First-principles data

We ran PET-OMat-S (machine-learned potential) on MnFe (space group Pm-3m, cubic) and found that its relative energy E_rel vs. the CuPt-type polymorph is 40.49 meV/atom.